DFT results

* 4H-SiC(11-20) with 3.7 O per nm² adsorbed onto the initially bare surface, removal of one surface atom as Si(g), cell area 1.07 nm²: r2SCAN+rVV10 (remark: not checked against measurements; a lower structure may exist; a rebuilt layer, which a real surface needn't reach; an upper bound) removal energy (at the easiest site found, with any ligands taken from the surface) 8.09 eV
* GaAs (110) surface, bare before adsorption, with 8.9 × 10¹⁴ O atoms/cm² adsorbed, removal of one surface atom as GaO(g), cell area 1.35 nm²: r2SCAN+rVV10 (remark: not checked against measurements; a rebuilt layer, which a real surface needn't reach; an upper bound) removal energy (at the easiest site found, with any ligands taken from the surface) 6.10 eV
* rearranged form of bare C54-TiSi2(001), after adsorbing 0.6 S per nm², removal of one surface atom as SiS(g), 1.57 nm² cell: RPBE//r2SCAN+rVV10 (remark: not checked against measurements; a rebuilt layer, which a real surface needn't reach; an upper bound) removal energy (at the easiest site found, with any ligands taken from the surface) 3.40 eV
* β-Si3N4(0001) with 6.0 NH2 and 6.0 NH per nm², after adsorbing 5.3 HF per nm², removal of one surface atom as NH3(g), 1.50 nm² cell: RPBE//r2SCAN+rVV10 (remark: not checked against measurements; an upper bound) removal energy (at the easiest site found, with any ligands taken from the surface) 0.15 eV
* pristine (2×2) adatom–rest-atom Si(111) slab after HBr adsorption at 2.0 per nm², removal of one surface atom as SiBr(g), cell area 1.53 nm²: r2SCAN+rVV10 (remark: not checked against measurements; a rebuilt layer, which a real surface needn't reach; an upper bound) removal energy (at the easiest site found, with any ligands taken from the surface) 4.66 eV
* Ge(100)-(2×1), with one OH and one H on each dimer, and every OH on the same side of the row, after replacing 2.3 OH per nm² by F, removal of one surface atom as GeF2(g), 1.28 nm² cell: r2SCAN+rVV10 (remark: not checked against measurements; an upper bound) removal energy (at the easiest site found, with any ligands taken from the surface) 3.83 eV
* initially clean α-Al2O3(0001) surface with 2.9 O atoms per nm² each replaced by 2 Cl, removal of one surface atom as AlCl3(g), cell area 1.37 nm²: r2SCAN+rVV10 (remark: not checked against measurements; a rebuilt layer, which a real surface needn't reach; an upper bound) removal energy (at the easiest site found, with any ligands taken from the surface) 5.73 eV
* initially adsorbate-free p(2×2) buckled-dimer Si0.5Ge0.5(100), bearing 4.9 adsorbed HF per nm², removal of one surface atom as GeF4(g), cell area 1.23 nm²: rev-vdW-DF2//r2SCAN+rVV10 (remark: not checked against measurements; a rebuilt layer, which a real surface needn't reach; an upper bound; one random arrangement of the alloy) removal energy (at the easiest site found, with any ligands taken from the surface) 6.77 eV
* hydroxylated MgO(111), with 13.1 bridging OH per nm², after replacing 3.3 OH per nm² by F, removal of one surface atom as MgF2(g), 0.92 nm² cell: HSE06//r2SCAN+rVV10 (remark: not checked against measurements; an upper bound) removal energy (at the easiest site found, with any ligands taken from the surface) 7.13 eV
* F-covered W(100) at a coverage of 15.0 F atoms/nm², starting from the clean surface, removal of one surface atom as WF4(g), cell area 0.80 nm²: r2SCAN+rVV10 (remark: not checked against measurements; an upper bound; r2SCAN+rVV10's magnetism here may be an artefact) removal energy (at the easiest site found, with any ligands taken from the surface) 6.04 eV
* hydroxylated bixbyite Y2O3 (111) surface, bridging OH density 3.1 nm⁻², following replacement of 2.1 OH nm⁻² by Br, removal of one surface atom as YBr3(g), cell area 1.94 nm²: RPBE//r2SCAN+rVV10 (remark: not checked against measurements; an upper bound) removal energy (at the easiest site found, with any ligands taken from the surface) 9.07 eV
* O-covered Au(111) at a coverage of 3.4 O atoms/nm², starting from the clean surface, removal of one surface atom as Au(g), cell area 0.87 nm²: rev-vdW-DF2//r2SCAN+rVV10 (remark: not checked against measurements; a rebuilt layer, which a real surface needn't reach; an upper bound) removal energy (at the easiest site found, with any ligands taken from the surface) 3.54 eV
* GaN(10-10) with one NH2 on each top Ga and one H on each top N, after 6.1 NH2 per nm² are replaced by Br, removal of one surface atom as GaBr3(g), cell area 0.99 nm²: rev-vdW-DF2//r2SCAN+rVV10 (remark: not checked against measurements; an upper bound) removal energy (at the easiest site found, with any ligands taken from the surface) 4.39 eV
* InP (110) surface, bare before adsorption, with 2.7 × 10¹⁴ I atoms/cm² adsorbed, removal of one surface atom as PI3(g), cell area 1.47 nm²: rev-vdW-DF2//r2SCAN+rVV10 (remark: not checked against measurements; a rebuilt layer, which a real surface needn't reach; an upper bound) removal energy (at the easiest site found, with any ligands taken from the surface) 4.18 eV
* ZrN (100) surface, bare before adsorption, with 28.6 × 10¹⁴ H atoms/cm² adsorbed, removal of one surface atom as Zr(g), cell area 0.84 nm²: rev-vdW-DF2//r2SCAN+rVV10 (remark: not checked against measurements; a rebuilt layer, which a real surface needn't reach; an upper bound) removal energy (at the easiest site found, with any ligands taken from the surface) 10.34 eV
* (0001) surface of AlN, three quarters of its topmost aluminum atoms capped by OH and the remainder by H2O, following adsorption of 4.0 HCl per square nanometer, removal of one surface atom as NH3(g), cell area 1.00 nm²: RPBE//r2SCAN+rVV10 (remark: not checked against measurements; a rebuilt layer, which a real surface needn't reach; an upper bound; the polar slab has an unscreened field; the starting surface has a lower form) removal energy (at the easiest site found, with any ligands taken from the surface) 1.51 eV
* Br-covered Ag(111) at a coverage of 3.5 Br atoms/nm², starting from the clean surface, removal of one surface atom as Ag(g), cell area 0.86 nm²: RPBE//r2SCAN+rVV10 (remark: not checked against measurements; an upper bound) removal energy (at the easiest site found, with any ligands taken from the surface) 2.24 eV
* Cl-covered Pd(100) at a coverage of 13.2 Cl atoms/nm², starting from the clean surface, removal of one surface atom as PdCl2(g), cell area 1.21 nm²: r2SCAN+rVV10 (remark: not checked against measurements; a rebuilt layer, which a real surface needn't reach; an upper bound; its electronic state is in doubt; r2SCAN+rVV10's magnetism here may be an artefact) removal energy (at the easiest site found, with any ligands taken from the surface) 3.13 eV
* SrO-terminated (001) surface of tetragonal SrTiO3, bare before adsorbing 14.9 HCl per nm², removal of one surface atom as H2O(g), cell area 1.21 nm²: rev-vdW-DF2//r2SCAN+rVV10 (remark: not checked against measurements; a lower structure may exist; a rebuilt layer, which a real surface needn't reach; an upper bound) removal energy (at the easiest site found, with any ligands taken from the surface) 0.83 eV
* HfN (100) surface, bare before adsorption, with 29.4 × 10¹⁴ F atoms/cm² adsorbed, removal of one surface atom as NF3(g), cell area 0.81 nm²: r2SCAN+rVV10 (remark: not checked against measurements; a rebuilt layer, which a real surface needn't reach; an upper bound; its electronic state is in doubt; the slab may be too thin) removal energy (at the easiest site found, with any ligands taken from the surface) 14.15 eV
* fluorinated monoclinic ZrO2(001), with 7.5 bridging F per nm², after replacing 3.7 O per nm² by 2 F each, removal of one surface atom as ZrF4(g), 1.07 nm² cell: rev-vdW-DF2//r2SCAN+rVV10 (remark: not checked against measurements; an upper bound) removal energy (at the easiest site found, with any ligands taken from the surface) 3.55 eV
* initially bare rutile SnO2(110), after adsorbing 3.1 HF per nm², removal of one surface atom as H2O(g), 1.29 nm² cell: RPBE//r2SCAN+rVV10 (remark: not checked against measurements; an upper bound; sensitive to the slab's thickness) removal energy (at the easiest site found, with any ligands taken from the surface) 2.75 eV
* initially bare NbN(100), after replacing 2.6 N per nm² by O, removal of one surface atom as NbO(g), 0.78 nm² cell: r2SCAN+rVV10 (remark: not checked against measurements; a rebuilt layer, which a real surface needn't reach; an upper bound) removal energy (at the easiest site found, with any ligands taken from the surface) 7.00 eV
* diamond(100)-(2×1), with one H on each dimer atom, after adsorbing 7.9 O per nm², removal of one surface atom as CO2(g), cell area 1.01 nm²: RPBE//r2SCAN+rVV10 (remark: not checked against measurements; an upper bound) removal energy (at the easiest site found, with any ligands taken from the surface) 1.17 eV
* CoSi2(111) (Si/Co/Si trilayer termination) + 0.9 S/nm² (adsorbed on the bare surface), removal of one surface atom as Co(g), cell area 1.10 nm²: rev-vdW-DF2//r2SCAN+rVV10 (remark: not checked against measurements; an upper bound) removal energy (at the easiest site found, with any ligands taken from the surface) 5.87 eV
* reorganized amorphous Ta2O5 surface with OH termination after HCl adsorption to a coverage of 6.3 nm⁻², removal of one surface atom as TaCl5(g), cell area 1.27 nm²: RPBE//r2SCAN+rVV10 (remark: not checked against measurements; a rebuilt layer, which a real surface needn't reach; an upper bound; one patch of a glass that a learned potential made; the starting surface has a lower form) removal energy (at the easiest site found, with any ligands taken from the surface) 1.13 eV
* I-covered Rh(100) at a coverage of 7.0 I atoms/nm², starting from the clean surface, removal of one surface atom as Rh(g), cell area 1.15 nm²: rev-vdW-DF2//r2SCAN+rVV10 (remark: not checked against measurements; an upper bound; r2SCAN+rVV10's magnetism here may be an artefact) removal energy (at the easiest site found, with any ligands taken from the surface) 6.29 eV
* initially bare Nb(110), after adsorbing 4.3 Br per nm², removal of one surface atom as Nb(g), 0.92 nm² cell: RPBE//r2SCAN+rVV10 (remark: not checked against measurements; an upper bound) removal energy (at the easiest site found, with any ligands taken from the surface) 7.45 eV
* fluorinated rutile GeO2 (110) facet (initially 5.6 bridging and 5.6 terminal F/nm²) at a surface uptake of 1.9 HF/nm², removal of one surface atom as H2O(g), cell area 1.07 nm²: RPBE//r2SCAN+rVV10 (remark: not checked against measurements; an upper bound; sensitive to the slab's thickness) removal energy (at the easiest site found, with any ligands taken from the surface) 2.41 eV
* H-adsorbed cubic TaN(100) (θ = 10.4 H/nm², initially adsorbate-free surface), removal of one surface atom as NH3(g), cell area 0.77 nm²: rev-vdW-DF2//r2SCAN+rVV10 (remark: not checked against measurements; a rebuilt layer, which a real surface needn't reach; an upper bound; r2SCAN+rVV10's magnetism here may be an artefact; the slab may be too thin; the starting surface has a lower form) removal energy (at the easiest site found, with any ligands taken from the surface) 2.80 eV
* initially bare a-InGaZnO4 with 7.7 HCl adsorbed per nm², removal of one surface atom as H2O(g), cell area 1.16 nm²: r2SCAN+rVV10 (remark: not checked against measurements; a rebuilt layer, which a real surface needn't reach; an upper bound; one patch of a glass that a learned potential made) removal energy (at the easiest site found, with any ligands taken from the surface) 1.61 eV
* initially bare hexagonal La2O3(0001), after replacing 3.3 O per nm² by 2 F each, removal of one surface atom as LaF3(g), 1.20 nm² cell: HSE06//r2SCAN+rVV10 (remark: not checked against measurements; a rebuilt layer, which a real surface needn't reach; an upper bound) removal energy (at the easiest site found, with any ligands taken from the surface) 6.68 eV